When a Ge dopant on an Al site in AlInP2 [P-4m2] is calculated with DD-RSH-CAM, the r_min(Ge–P), charge state q = 0 is 2.44 Å, the off-center displacement of Ge (charge state 0) is 0.07 Å, the r_min(Ge–P), charge state q = -1 is 2.51 Å and the off-center displacement of Ge (charge state -1) is 0.22 Å.